## MgHfRh4Zn2 [P4/mmm], neutral point defect V_Zn (site 2 of 2), 32-site supercell, all Δμ = 0 relative to the elemental phases
GGA-PBEsol results
formation energy E_f: 3.10 eV

## KRhO2 [R-3m]
HSE results
calculated largest energy gap near the Fermi level: 3.255 eV
calculated HOMO-LUMO gap: 3.255 eV

## In2Al2P3As [P3m1]
DD-r2SCANH results
calculated largest energy gap near the Fermi level: 2.354 eV
calculated HOMO-LUMO gap: 2.354 eV

## MgMnVP2O8F2 [P-1], neutral F vacancy, 30-atom cell, from the pure elements
GGA-PBEsol results
formation energy E_f: 4.92 eV

## Pd2NiTe4 [C2/m]
r²SCAN results
unit-cell edge length a: 12.90 Å
lattice parameter b: 4.113 Å
c: 6.971 Å
D_calc: 8.328 g/cm³
mean NN distance: 2.676 Å
β (conventional cell): 122.6 degrees

## Ir3PtAl4 [P4/mmm]
r²SCAN results
ΔHf: -1.02 eV atom⁻¹

## Ba2Au3Zn4Ge [P-4m2], point defect Ag_Au (5-fold site), 6.67% Ag doping
r²SCAN results
unit-cell edge length a: 4.642 Å
c: 10.46 Å
average nearest-neighbor distance at the 5-coordinate dopant site: 2.678 Å
volume change per atom: 0.404 %

## In6GaAlN8 [Pm], neutral N vacancy (site 7 of 8), 32-atom cell, from the pure elements
r²SCAN results
formation energy E_f: 3.20 eV

## Mg3La3IrPd2 [P-62m]
v2-sregTM results
DOS near EF (about ±0.2 eV): 0.680 states/eV per atom

## Y3IrAu2In3 [P-62m]
r²SCAN results
unit-cell edge length a: 7.671 Å
c: 3.946 Å
D_calc: 9.887 g/cm³
mean NN distance: 2.892 Å
separation of the closest pair of atoms: 2.776 Å

## fergusonite YNbO4 [C2/c]
DFT-LDA results
remark: doubtful: it includes the strain energy of another functional's geometry
ΔHf: -3.56 eV atom⁻¹

## Al6AsSb5(1 0 0) surface [C2], 6.4 Å thick film
r²SCAN results
EA: 4.91 eV